{"compound": "AlScHfOx glass (Al:Sc:Hf = 56:28:16)", "method": "r2SCAN+rVV10", "remark": "a learned potential made the glass", "density [g/cm³]": 4.617, "elastic modulus [GPa]": 153, "⟨CN_cation⟩": 5.22, "average bond length d_avg [Å]": 1.962, "formation energy per atom [eV atom⁻¹]": -3.48}